Calculated properties

PBEsol run on YZr2N3 in P-3m1, no. 164 finished: elastic stiffness c33 = 425.0 GPa, elastic stiffness c44 = 177.7 GPa, Poisson's ratio (Hill) = 0.224, longitudinal sound speed in the polycrystalline material = 8.021 km/s, speed of sound (shear waves, polycrystal) = 4.783 km/s, elastic Debye temperature θD = 679.5 K
PBEsol run on NbIrP in P-62m, no. 189 finished: elastic stiffness c33 = 329.0 GPa, elastic stiffness c44 = 125.1 GPa, Poisson's ratio (Hill) = 0.324, longitudinal sound speed in the polycrystalline material = 5.749 km/s, speed of sound (shear waves, polycrystal) = 2.936 km/s, elastic Debye temperature θD = 403.7 K
PBEsol run on Zr4TiNbN6 in P3m1, no. 156 finished: elastic stiffness c33 = 447.3 GPa, elastic stiffness c44 = 206.3 GPa, Poisson's ratio (Hill) = 0.260, longitudinal sound speed in the polycrystalline material = 8.234 km/s, speed of sound (shear waves, polycrystal) = 4.689 km/s, elastic Debye temperature θD = 694.5 K
PBEsol run on TaNb2AlB8 in P6/mmm finished: elastic stiffness c33 = 422.2 GPa, elastic stiffness c44 = 122.4 GPa, Poisson's ratio (Hill) = 0.227, longitudinal sound speed in the polycrystalline material = 8.133 km/s, speed of sound (shear waves, polycrystal) = 4.832 km/s, elastic Debye temperature θD = 766.9 K
PBEsol run on Ti6AlSn in P4/mmm, no. 123 finished: elastic stiffness c33 = 174.2 GPa, elastic stiffness c44 = 87.71 GPa, Poisson's ratio (Hill) = 0.281, longitudinal sound speed in the polycrystalline material = 6.165 km/s, speed of sound (shear waves, polycrystal) = 3.403 km/s, elastic Debye temperature θD = 441.7 K
PBEsol run on Sr2CaSbBr2Cl in P4/mmm, no. 123 finished: elastic stiffness c33 = 82.16 GPa, elastic stiffness c44 = 12.43 GPa, maximum phonon frequency at Γ (simulation cell) = 195.5 cm-1, Poisson's ratio (Hill) = 0.243, longitudinal sound speed in the polycrystalline material = 3.873 km/s, speed of sound (shear waves, polycrystal) = 2.257 km/s
PBEsol run on LaPtCu4 in P-6m2, no. 187 finished: elastic stiffness c33 = 224.7 GPa, elastic stiffness c44 = 37.51 GPa, free-carrier plasma energy averaged over all directions = 4.206 eV, bare in-plane plasma frequency ωp,ab = 3.391 eV, intraband plasma frequency ωp (E ∥ c) = 5.483 eV, orientationally averaged ρλ figure of merit = 14.97 10⁻¹⁶ Ω m²
PBEsol run on IrCuAl2 in P63mc, no. 186 finished: elastic stiffness c33 = 238.1 GPa, elastic stiffness c44 = 39.90 GPa, Poisson's ratio (Hill) = 0.341, longitudinal sound speed in the polycrystalline material = 5.122 km/s, speed of sound (shear waves, polycrystal) = 2.516 km/s, elastic Debye temperature θD = 345.7 K